formula	symmetry	system	functional	remark	result
wurtzite BeS	P63mc	-0.75% biaxial strain in the (11-20) plane	HSE06	-	theoretical smallest direct gap 6.222 eV
Sn2TiS3Se3	P3m1, no. 156	-	rVV10	doubtful: the gap is so narrow that the bands may be inverted	mean electron mass 0.59 electron masses
kesterite copper zinc silicon sulfide	I-4, no. 82	-	PBEsol	without LO-TO splitting	top optical phonon 481 cm⁻¹
TaPd2P2	P-3m1	-	M11-L	-	density of states within about 0.2 eV of the Fermi level 0.469 states/eV per atom
Ni5Al	Cmmm, no. 65	-3% uniaxial deformation along [001]	PBEsol	-	volume 11 Å³ per atom
Cs2PbI4	C2/m, no. 12	-	LDA	doubtful: it includes the strain energy of another functional's geometry	energy of formation -1.4 eV per atom
ScRh3B2	P6/mmm, no. 191	cell parameters taken from YRh3B2	PBEsol	without LO-TO splitting	top optical phonon 604 cm⁻¹
Ca2NiPd	Fm-3m, no. 225	-	PBEsol	-	elastic constant C44 29.84 GPa; Poisson's ratio (Hill average) 0.343; longitudinal speed of sound in a polycrystal 4.137 km/s; transverse speed of sound in a polycrystal 2.021 km/s; elastic Debye temperature 249.1 K